CoAl4Ni2Cu (P4mm) / PET-OMat-S (machine-learned potential) / lowest optical phonon at the zone centre (negative if imaginary) 109.2 cm⁻¹
CaMgGe₂P₄ (I-4), on the lattice of CaMgSi2P4 / GGA-PBEsol / hole mass (harmonic mean over directions) 0.469 m_e
ZnSiPSb (Cc) / GGA-PBEsol / formation energy -0.10 eV/atom
Rh₅Co (P-3m1), +1% biaxial strain in the (0001) plane / MACE-MPA-0 (machine-learned potential) / energy relative to the unstrained cell 4.722 meV/atom / mean in-plane stress, positive in tension 5.331 GPa
Rb₃NbSeTe₃ (R3m) / PET-OMat-S (machine-learned potential) (remark: without LO-TO splitting) / highest zone-center phonon frequency 306 cm-1
TiCo2Ga (Fm-3m) / AM05 / net magnetic moment 0.23 μB/atom; vs observed: saturation moment per atom = 0.188 μB (at 4.2 or 5 K)
CdHgSeTe (P3m1) / BEEF-vdW / calculated band gap 0.00 eV
Cu₂SnTe₃ (Imm2) / r²SCAN / density of states within about 0.2 eV of the Fermi level 0.093 states/eV per atom
NbTiMoS₆ (P3m1), +2% biaxial strain in the (0001) plane / GFN1-xTB (tight binding) (remark: doubtful: it relaxed to a cell whose proportions differ from the given one's by over 8%) / density of states within about 0.2 eV of the Fermi level 0.739 states/eV per atom / energy relative to the unstrained cell 7.348 meV/atom / mean in-plane stress, positive in tension 3.159 GPa
lithium borocarbide (P6₃/mmc) / r²SCAN / volume 7.6 Å³/atom
CuIn₅ (P4/mmm) / r²SCAN / lattice constant a 3.201 Å / lattice constant c 13.57 Å / density 7.610 g/cm³ / mean distance to the nearest neighbour 3.009 Å
TlAlPo₂ (I4/mcm), +1.5% biaxial strain in the (001) plane / HSE / volume 34.5 Å³/atom
cubic Laves phase ZrFe₂, -0.5% biaxial strain in the (001) plane / EAM (force field) / energy relative to the unstrained cell 0.738 meV/atom / mean in-plane stress, positive in tension -1.733 GPa
Fe₃Zn (R-3m) / DFT-LDA (remark: doubtful) / volume 10.3 Å³/atom
CaMg₅ZnCu (C2/m) / r²SCAN / volume 22.1 Å³/atom
SnGeO₃ (R-3) / r2SCAN+rVV10 / hole mass (harmonic mean over directions) 0.484 m_e